First-principles data

Task: estimate the DFT-HSE06 result for the nitrogen-nitrogen pair (N_i–N_i) in baddeleyite-type hafnium dioxide (ground-state configuration in each charge state) (remark: not checked against measurements).
Answer: lowest principal value of the elastic dipole (positive if it expands the crystal) (charge 0) 9.8 eV, middle principal value of the elastic dipole (positive if it expands the crystal) (charge 0) 15.4 eV and highest principal value of the elastic dipole (positive if it expands the crystal) (charge 0) 18.0 eV

Task: estimate the DFT-HSE06 result for the phosphorus-oxygen pair (P_Si–O_C) in 4H-silicon carbide (ground-state configuration in each charge state) (remark: not checked against measurements).
Answer: lowest principal value of the elastic dipole (positive if it expands the crystal) (charge +2, Fermi level at the valence band top) -12.6 eV, middle principal value of the elastic dipole (positive if it expands the crystal) (charge +2, Fermi level at the valence band top) -2.5 eV and highest principal value of the elastic dipole (positive if it expands the crystal) (charge +2, Fermi level at the valence band top) 14.0 eV